DFT results

## CuSnO2 (space group P4mm, no. 99)
LDA results
⟨vF⟩: 3.534 10⁵ m/s

## NbVP2 (space group Imm2, no. 44)
PBEsol results
⟨vF⟩: 2.557 10⁵ m/s